{"formula": "tetragonal SmTc2Si2", "sg": "I4/mmm, No. 139", "case": "no spin", "xc": "r2SCAN", "mass density [g cm⁻³]": 7.65, "DOS(E_F) [per eV per atom]": 0.894}
{"formula": "rhombohedral NiCu", "sg": "R-3m, No. 166", "xc": "r2SCAN", "remark": "the magnetic order is undecided", "largest local moment [μB]": 0.70, "saturation magnetization [T]": 0.00, "spin polarization ratio at the Fermi energy (absolute value) [%]": 0.00, "energy by which FM order is favored over the best competing order [meV per magnetic atom]": 0.0}
{"formula": "monoclinic Mg4SnTaN6", "sg": "C2, No. 5", "case": "slab: large", "xc": "r2SCAN", "r²SCAN ΔE_ads(Cl) [eV]": -1.43}
{"formula": "AcSi2", "sg": "I41/amd", "xc": "r2SCAN+rVV10", "volume [Å3/atom]": 24}
{"formula": "monoclinic MgPt5Ag2", "sg": "P2/m, No. 10", "case": "(001) surface plane, slab: large", "xc": "r2SCAN", "r²SCAN adsorption energy of H2O [eV]": -0.30, "r²SCAN adsorption energy of NH3 [eV]": -0.83, "E_ads(H2O) − E_ads(NH3) (r2SCAN) [eV]": 0.53}
{"formula": "CoGe", "sg": "P63/mcm", "case": "no spin", "measured": "CoGe (Ni3Sn4 type, C2/m): density = 8.24 g/cm³ (pycnometric)", "xc": "r2SCAN", "mass density [g cm⁻³]": 8.10, "cohesive energy E_c [eV per atom]": 4.37, "DOS(E_F) [per eV per atom]": 0.342}
{"formula": "orthorhombic SrSi4O9", "sg": "Pbcm, No. 57", "xc": "r2SCAN", "formation enthalpy [eV per atom]": -3.1}
{"formula": "hexagonal La3MnSi5", "sg": "P-62c, No. 190", "case": "neutral Mn vacancy defect (v_{Mn}), Mn-rich", "xc": "r2SCAN", "E_form [eV]": 0.3}